Calculated properties

Compound & System & Theory & Remark & Result \\
\hline
glassy In2O3 & O atom (bonded to 3 In at 2.07 to 2.18 Å), defect-free, quenched sample 5 & HSE06 on r²SCAN geometries & such values missed their lab check; a learned potential made the glass & nuclear quadrupole coupling constant C_Q of ¹⁷O 5.37 MHz \\
amorphous 1:1:2 indium-gallium-zinc oxide & O atom (bonded to 2 In and 2 Zn; 3.15 Å from the defect) at an O vacancy holding one H (charge -1; as H on metal; the missing O was bonded to 1 In, 1 Ga and 1 Zn; nearest metals Ga at 1.7 Å, In at 2.2 Å, Zn at 2.4 Å, Zn at 3.1 Å and Zn at 3.2 Å) & DFT (r2SCAN) & such values missed their lab check; a learned potential made the glass; it may ionize in a larger cell; metals trap two of the electrons, and in HSE06 such forms are almost never as stable as charge +1 & nuclear quadrupole coupling constant C_Q of ¹⁷O 2.41 MHz; electric field gradient asymmetry parameter 0.52 \\
amorphous 5:1:3 indium-gallium-zinc oxide & O atom (bonded to 3 In and 1 Zn; 1.73 Å from the defect) at interstitial H (charge -1; as a hydroxyl; nearest metals In at 2.5 Å, In at 2.5 Å, Zn at 2.5 Å, In at 2.6 Å and In at 2.7 Å) & HSE06 on r²SCAN geometries & such values missed their lab check; a learned potential made the glass; it may ionize in a larger cell; metals trap two of the electrons, and in HSE06 such forms are almost never as stable as charge +1; includes a lasting rearrangement of the glass & nuclear quadrupole coupling constant C_Q of ¹⁷O 3.45 MHz \\
non-crystalline InGaZnO4 formed by cooling at 270 kelvin per picosecond & O atom (bonded to 1 Ga and 3 Zn; 3.16 Å from the defect) at interstitial H (charge +1; as a hydroxyl; nearest metals Zn at 2.3 Å, Zn at 2.6 Å, In at 2.7 Å, Ga at 2.7 Å and Zn at 2.7 Å) & LAK on r²SCAN geometries & such values missed their lab check; a learned potential made the glass & nuclear quadrupole coupling constant C_Q of ¹⁷O -2.37 MHz \\
amorphous 3:2:1 indium-gallium-zinc oxide & O atom (bonded to 2 In and 2 Ga; 3.70 Å from the defect) at interstitial H (charge -1; as H on metal; nearest metals In at 1.8 Å, In at 1.9 Å, Zn at 3.0 Å, In at 3.2 Å and Ga at 3.2 Å) & DFT (r2SCAN) & such values missed their lab check; a learned potential made the glass; usually not the lowest form at this charge; includes a lasting rearrangement of the glass; the sign means little, as η is near 1 & nuclear quadrupole coupling constant C_Q of ¹⁷O 2.52 MHz; electric field gradient asymmetry parameter 0.95 \\
amorphous In-Ga oxide (In:Ga = 1:5) & O atom (bonded to 2 In and 2 Ga; 4.00 Å from the defect) at an O vacancy with two H 4.2 and 7.2 Å away (charge +2; as one H on metal and a hydroxyl; the missing O was bonded to 3 Ga; the metals nearest to the vacant site are Ga at 1.9 Å, Ga at 2.2 Å, Ga at 2.3 Å, Ga at 3.0 Å and Ga at 3.0 Å) & HSE06 on r²SCAN geometries & such values missed their lab check; a learned potential made the glass & nuclear quadrupole coupling constant C_Q of ¹⁷O -2.27 MHz \\
a-InGaO (In:Ga = 2:1) & O atom (bonded to 2 In and 2 Ga; 3.41 Å from the defect) at an O vacancy holding one H (charge +1; as H on metal; the missing O was bonded to 2 In and 2 Ga; nearest metals In at 1.9 Å, Ga at 2.0 Å, In at 2.1 Å, Ga at 2.9 Å and Ga at 3.6 Å) & DFT (r2SCAN) & such values missed their lab check; a learned potential made the glass; includes a lasting rearrangement of the glass & nuclear quadrupole coupling constant C_Q of ¹⁷O -3.11 MHz; electric field gradient asymmetry parameter 0.45 \\
a-InZnO (In:Zn = 5:1) & O atom (bonded to 4 In; 3.99 Å from the defect) at interstitial H (charge +1; as a hydroxyl; nearest metals Zn at 2.4 Å, In at 2.6 Å, Zn at 2.7 Å, In at 2.7 Å and In at 2.8 Å) & DFT (r2SCAN) & such values missed their lab check; a learned potential made the glass; the sign means little, as η is near 1 & nuclear quadrupole coupling constant C_Q of ¹⁷O 1.72 MHz; electric field gradient asymmetry parameter 0.99 \\
a-InZnO (In:Zn = 2:1) & O atom (neighbours Zn at 1.91 Å (which has 5 O), Zn at 1.92 Å (4 O), In at 2.24 Å (4 O); 3.1 Å from the defect) at an O vacancy (charge 0; the missing O was bonded to 3 In; nearest metals In at 1.3 Å, In at 1.7 Å, In at 3.4 Å, Zn at 3.5 Å and In at 3.5 Å) & LAK on r²SCAN geometries & such values missed their lab check; a learned potential made the glass; the structure isn't a minimum in HSE06; it may ionize in a larger cell; includes a lasting rearrangement of the glass & nuclear quadrupole coupling constant C_Q of ¹⁷O 2.29 MHz; electric field gradient asymmetry parameter 0.36 \\
amorphous In-Ga-Zn oxide (In:Ga:Zn = 2:1:2) & O atom (neighbours Ga at 1.84 Å (which has 4 O), Zn at 1.92 Å (4 O), Zn at 2.04 Å (4 O), Zn at 2.39 Å (4 O); 2.91 Å from the defect) at an O vacancy holding one H (charge -1; as H on metal; the missing O was bonded to 1 In, 1 Ga and 1 Zn; nearest metals Ga at 1.5 Å, Zn at 1.9 Å, In at 2.0 Å, Zn at 3.4 Å and Zn at 3.7 Å) & LAK on r²SCAN geometries & such values missed their lab check; a learned potential made the glass; it may ionize in a larger cell; metals trap two of the electrons, and in HSE06 such forms are almost never as stable as charge +1 & nuclear quadrupole coupling constant C_Q of ¹⁷O -3.50 MHz; electric field gradient asymmetry parameter 0.38 \\
amorphous 1:2:1 indium-gallium-zinc oxide & O atom (bonded to 4 In; 3.28 Å from the defect) at an O vacancy with one H 2.3 Å away (charge -1; as H on metal; the missing O was bonded to 1 In, 2 Ga and 1 Zn; the metals nearest to the vacant site are Ga at 1.6 Å, In at 1.7 Å, Ga at 2.5 Å, Zn at 2.6 Å and In at 3.7 Å) & DFT (r2SCAN) & such values missed their lab check; a learned potential made the glass; metals trap two of the electrons, and in HSE06 such forms are almost never as stable as charge +1 & nuclear quadrupole coupling constant C_Q of ¹⁷O -1.78 MHz; electric field gradient asymmetry parameter 0.77 \\
amorphous Ga-Zn oxide (Ga:Zn = 1:2) & O atom (bonded to 2 Ga and 1 Zn; to 2 Ga and 2 Zn without the defect; 3.00 Å from the defect) at interstitial H (charge -1; as H on metal; nearest metals Zn at 1.6 Å, Zn at 2.0 Å, Zn at 2.4 Å, Ga at 2.5 Å and Ga at 2.9 Å) & DFT (r2SCAN) & such values missed their lab check; a learned potential made the glass; usually not the lowest form at this charge; includes a lasting rearrangement of the glass & nuclear quadrupole coupling constant C_Q of ¹⁷O 5.00 MHz; electric field gradient asymmetry parameter 0.37 \\
amorphous 1:1:4 indium-gallium-zinc oxide & O atom (bonded to 1 Ga and 3 Zn at 1.83 to 2.46 Å), defect-free, quenched sample 6 & DFT (r2SCAN) & such values missed their lab check; a learned potential made the glass & nuclear quadrupole coupling constant C_Q of ¹⁷O 4.26 MHz; electric field gradient asymmetry parameter 0.30 \\
amorphous 3:1:1 indium-gallium-zinc oxide & O atom (bonded to 2 In, 1 Ga and 1 Zn at 1.88 to 2.53 Å), defect-free, quenched sample 6 & DFT (r2SCAN) & such values missed their lab check; a learned potential made the glass; the sign means little, as η is near 1 & nuclear quadrupole coupling constant C_Q of ¹⁷O 2.82 MHz; electric field gradient asymmetry parameter 0.93 \\
amorphous 1:4:1 indium-gallium-zinc oxide & O atom (bonded to 3 Ga at 1.85 to 2.09 Å) (the lower in coupling of 2 such), defect-free, quenched sample 8 & HSE06 on r²SCAN geometries & such values missed their lab check; a learned potential made the glass & nuclear quadrupole coupling constant C_Q of ¹⁷O 4.01 MHz \\
amorphous Ga2O3 & O atom (bonded to 3 Ga; 3.12 Å from the defect) at interstitial H (charge -1; as a hydroxyl; nearest metals Ga at 2.5 Å, Ga at 2.5 Å, Ga at 2.7 Å, Ga at 2.9 Å and Ga at 3.1 Å) & DFT (r2SCAN) & such values missed their lab check; a learned potential made the glass; metals trap two of the electrons & nuclear quadrupole coupling constant C_Q of ¹⁷O 5.93 MHz; electric field gradient asymmetry parameter 0.39 \\
a-GaZnO (Ga:Zn = 2:1) & O atom (bonded to 2 Ga and 1 Zn at 1.87 to 1.94 Å), defect-free, quenched sample 7 & HSE06 on r²SCAN geometries & such values missed their lab check; a learned potential made the glass & nuclear quadrupole coupling constant C_Q of ¹⁷O 6.54 MHz \\
amorphous 2:3:1 indium-gallium-zinc oxide & O atom (bonded to 1 In, 2 Ga and 1 Zn; 2.79 Å from the defect) at interstitial H (charge -1; as H on metal; nearest metals Ga at 1.7 Å, In at 1.9 Å, Ga at 2.8 Å, Ga at 3.0 Å and Ga at 3.0 Å) & HSE06 on r²SCAN geometries & such values missed their lab check; a learned potential made the glass; usually not the lowest form at this charge & nuclear quadrupole coupling constant C_Q of ¹⁷O 3.58 MHz \\
a-GaZnO (Ga:Zn = 1:1) & O atom (bonded to 2 Ga and 1 Zn; 1.71 Å from the defect) at interstitial H (charge -1; as a hydroxyl; nearest metals Zn at 2.4 Å, Ga at 2.5 Å, Ga at 2.6 Å, Zn at 2.7 Å and Ga at 3.0 Å) & HSE06 on r²SCAN geometries & such values missed their lab check; a learned potential made the glass; metals trap two of the electrons; includes a lasting rearrangement of the glass & nuclear quadrupole coupling constant C_Q of ¹⁷O 4.00 MHz \\
a-InGaO (In:Ga = 1:1) & O atom (bonded to 3 In and 1 Ga; 3.07 Å from the defect) at an O vacancy (charge +2; the missing O was bonded to 3 In and 1 Ga; nearest metals In at 2.0 Å, In at 2.1 Å, Ga at 2.3 Å, In at 2.5 Å and Ga at 3.3 Å) & DFT (r2SCAN) & such values missed their lab check; a learned potential made the glass & nuclear quadrupole coupling constant C_Q of ¹⁷O -2.68 MHz; electric field gradient asymmetry parameter 0.21 \\
amorphous In-Ga oxide (In:Ga = 1:2) & O atom (bonded to 1 In and 2 Ga at 1.87 to 2.12 Å), defect-free, quenched sample 3 & DFT (r2SCAN) & such values missed their lab check; a learned potential made the glass & nuclear quadrupole coupling constant C_Q of ¹⁷O 6.03 MHz; electric field gradient asymmetry parameter 0.24 \\
amorphous In-Ga-Zn oxide (In:Ga:Zn = 1:3:6) & O atom (bonded to 1 Ga and 2 Zn; 3.14 Å from the defect) at an O vacancy holding one H (charge +1; as H on metal; the missing O was bonded to 1 Ga and 3 Zn; nearest metals Ga at 1.8 Å, Zn at 2.0 Å, Zn at 2.3 Å, Zn at 2.8 Å and Ga at 3.4 Å) & LAK on r²SCAN geometries & such values missed their lab check; a learned potential made the glass & nuclear quadrupole coupling constant C_Q of ¹⁷O 5.00 MHz \\
amorphous 5:1:6 indium-gallium-zinc oxide & O atom (bonded to 3 In and 1 Zn at 2.00 to 2.21 Å), defect-free, quenched sample 5 & HSE06 on r²SCAN geometries & such values missed their lab check; a learned potential made the glass & nuclear quadrupole coupling constant C_Q of ¹⁷O -2.67 MHz \\
a-InZnO (In:Zn = 1:2) & O atom (bonded to 2 In and 2 Zn; 2.92 Å from the defect) at an O vacancy holding one H (charge +1; as H on metal; the missing O was bonded to 2 In and 2 Zn; nearest metals Zn at 2.0 Å, In at 2.1 Å, Zn at 2.1 Å, In at 2.5 Å and Zn at 2.9 Å) & DFT (r2SCAN) & such values missed their lab check; a learned potential made the glass & nuclear quadrupole coupling constant C_Q of ¹⁷O 3.03 MHz; electric field gradient asymmetry parameter 0.64 \\